First-principles data

| formula | space group | case | method | remark | work function [eV] |
|---|---|---|---|---|---|
| ordered In$_{0.875}$Ga$_{0.125}$Se | - | neutral Va$_\text{In}$ defect (site 1 of 3) in a sheet, 32 atoms/cell | HSE06 | doubtful | 5.55 |
| Zr3NbC2N2 | P-6m2 | (11-20) surface, 7.9 Å film | r2SCAN+D3(BJ) | - | 3.66 |
| BaAgZn$_{2}$(11-20) slab | #166 | thickness t = 6.7 Å | optB88-vdW | - | 3.22 |
| LaPdNiGe$_{2}$(100) slab | #129 | thickness t = 6.3 Å | SOGGA | - | 3.80 |
| CoMoP2 | P63/mmc | (11-20) surface, 8.2 Å film | r²SCAN | - | 4.76 |
| WMo3Ru4 | P-6m2 | (11-20) surface, 5.5 Å film | PBEsol | - | 4.46 |
| Sr$_{3}$Cu$_{2}$Ga$_{7}$(100) slab | #12 | thickness t = 9.1 Å | r²SCAN | - | 3.11 |
| Zr$_{2}$Ni$_{7}$(001) slab | #12 | thickness t = 17.9 Å | r²SCAN | - | 4.87 |
| Sc$_{4}$PtCu$_{2}$Al(11-20) slab | #166 | thickness t = 11.5 Å | SG4 | - | 3.59 |
| Pt5Al | P-62m | (10-10) surface, 4.1 Å film | WC | - | 5.32 |
| Nb$_{2}$PdSi$_{2}$(100) slab | #127 | thickness t = 12.8 Å | HSE06 | - | 3.75 |
| Ca$_{3}$InGa | - | (001)-oriented slab, thickness ≈ 8 Å, indexed as {110} in the underlying tetragonal cell, Ba substituted for the outermost Ca | MS-B86bl | - | 2.16 |
| SrAg$_{2}$Zn(11-20) slab | #160 | thickness t = 9.1 Å | PBEsol | - | 3.56 |
| YInSn(11-20) slab | #156 | thickness t = 6.9 Å | r²SCAN | - | 4.25 |
| AuCu$_{3}$(100) slab | #139 | thickness t = 3.7 Å | OFR2 | doubtful | 4.83 |
| Mn$_{2}$FeB$_{2}$(101) slab | #127 | thickness t = 9.0 Å | HSE06 | doubtful | 4.18 |
| V$_{3}$W$_{5}$(110) slab | #123 | thickness t = 10.9 Å | PBEsol | - | 4.88 |
| InNiSb(110) slab | #216 | thickness t = 8.7 Å | LDA | doubtful | 4.46 |
| V$_{3}$Ga$_{2}$ | - | (100)-oriented slab, t ≈ 10 Å, outermost Ga atoms replaced with In | HISS | - | 4.43 |
| Sc$_{2}$O(001) slab | #141 | thickness t = 12.0 Å | HSE06 | - | 3.19 |
| Zr3TaS8 | R-3m | sheet, 2 layers | HSE12 | - | 5.23 |
| CaNbB$_{4}$ | - | (11-20)-oriented slab, t ≈ 8 Å, outermost Ca atoms replaced with Sr | HISS | - | 3.15 |
| Zr$_{3}$NbTe$_{8}$ | #166 | atomically thin sheet, 1 layer thick | r2SCAN+D3(BJ) | doubtful | 4.85 |
| Ba$_{2}$PtPd(100) slab | #11 | thickness t = 11.4 Å | WC | - | 1.72 |